First-principles data

Compound & System & Functional & Remark & Result \\
\hline
H-covered Si(110) & reaction GaCl3(g) + H* → GaCl2* + HCl(g) (exchange with a surface group; the two bonds swap partners) at a surface Si atom, 1.25 nm² cell & transition-state theory on ωB97M-V//r²SCAN+rVV10 with a CCSD(T) cluster correction & not checked against measurements; a higher saddle may lie on the way; other bonds change too & log10(k/s⁻¹) from the adsorbed state at 800 °C 5.1; log10(k/s⁻¹) from the adsorbed state at 1000 °C 6.4 \\
clean Si(001)-2×1 & reaction SiH3Cl(g) → SiH2Cl* + H* (dissociative adsorption; SiH2Cl goes to the Ge atom and H to the Si atom) at neighbouring atoms of two dimers in one row (bare Si and bare Ge), 2.36 nm² cell & transition-state theory on HSE06-D3(BJ)//r²SCAN+rVV10 & r2SCAN+rVV10 missed its lab check on barriers; a state with two lone dangling bonds may have a lower, spin-polarized form & log10(k/s⁻¹) from the adsorbed state at 800 °C 9.2; log10(k/s⁻¹) from the adsorbed state at 1000 °C 9.6 \\
OH-terminated amorphous SiO2 (4.1 OH/nm²) & reaction O-H* + O-Hf(C5H5)(NMe2)2* → (O)2Hf(C5H5)(NMe2)* + HNMe2 (later ligand exchange; following O-H* + HfCp(NMe2)3 → O-Hf(C5H5)(NMe2)2* + HNMe2; the grafted Hf is bonded to one O of the surface), A = 1.45 nm² per surface cell & transition-state theory on rev-vdW-DF2//r²SCAN+rVV10 & r2SCAN+rVV10 missed its lab check on barriers; one patch of a glass that a learned potential made & log10 of the rate coefficient for crossing the barrier, in s⁻¹, at 100 °C 9.2; log10 of the rate coefficient for crossing the barrier, in s⁻¹, at 200 °C 10.0; log10 of the rate coefficient for crossing the barrier, in s⁻¹, at 300 °C 10.4; log10 of the rate coefficient for crossing the barrier, in s⁻¹, at 400 °C 10.8 \\